Calculated properties

* low-density amorphous InGaZnO<sub>4</sub> (5.24 g/cm³), O atom (bonded to 2 In and 1 Ga; to 2 In, 1 Ga and 1 Zn without the defect; 3.06 Å from the defect) at an O vacancy holding two H (charge +2; as one H on metal and a hydroxyl; the missing O was bonded to 2 In and 1 Ga; nearest metals Ga at 1.8 Å, In at 2.3 Å, In at 2.4 Å, Ga at 3.2 Å and In at 3.4 Å): HSE06 on r2SCAN geometries (remark: such values missed their lab check; a learned potential made the glass) C_Q(¹⁷O) 3.49 MHz